First-principles data

Q: What does PET-MAD-S 1.6 (machine-learned potential) give for NbSi4C5 (space group P3m1) (remark: without LO-TO splitting)?
A: The maximum zone-center phonon frequency (no LO-TO splitting) is 862 cm-1.

Task: estimate the PBE+SOC result for AsHgNa (space group P4/nmm, tetragonal).
Answer: D(E) averaged from about 0.2 eV below to about 0.2 eV above EF 0.140 states/eV per atom

Task: estimate the RPBE result for CoCuLi4O4 (space group P2/m, monoclinic) (-0.5% biaxial strain in the (001) plane).
Answer: calculated band gap Eg 0.00 eV

Task: estimate the AM05 result for Cr3Si-type triniobium aluminide (+1% biaxial strain in the (110) plane) (remark: doubtful).
Answer: strain energy -1.654 meV/atom

Task: estimate the PBEsol result for EuAlGe (space group P-6m2).
Answer: D(E) averaged from about 0.2 eV below to about 0.2 eV above EF 1.658 states/eV per atom, average vF 1.467 10⁵ m/s, DOS spin polarization near EF 75.69 % and maximum atom-resolved spin moment 6.707 μ_B

Task: estimate the r2SCAN result for pyrite-type platinum diantimonide.
Answer: bulk modulus B 119 GPa

Q: What does optB88-vdW give for LiPtSi (space group F-43m, cubic)?
A: The D(E) averaged from about 0.2 eV below to about 0.2 eV above EF is 0.441 states/eV per atom and the average vF is 8.251 10⁵ m/s.

Task: estimate the PBE result for SSeV (space group P-6m2, hexagonal) (-2% biaxial strain in the (0001) plane).
Answer: net magnetization 0.20 μB per atom